r²SCAN run on LiLaO2 (P21/c) finished: shortest Li–O bond length = 1.91 angstrom, shortest La–O bond length = 2.41 angstrom
r²SCAN run on RbCrUO6(OH)·H2O (P21/c) finished: square root of the a-axis mean-square displacement of H at 298 K = 0.228 angstrom, rms displacement u_rms of H along [010] at T = 298 K = 0.191 angstrom, rms displacement of H along c at 298 K = 0.232 angstrom
r2SCAN+rVV10 run on Mg2TeS (I-42d, no. 122), 300 K finished: phonon frequency below which 50% of the heat is carried = 36 cm^-1, phonon frequency below which 90% of the heat is carried = 86 cm^-1
r²SCAN run on FeGa2S4 (I-42m, no. 121) finished: upper limit of the phonon spectrum = 392 cm^-1, maximum ωLO(Γ) = 392 cm^-1, average phonon frequency = 228 cm^-1, Debye temperature from the mean lattice vibrational frequency = 438 K, largest phonon band gap = 32 cm^-1, zero-point vibrational energy (ZPVE) = 42.5 meV/atom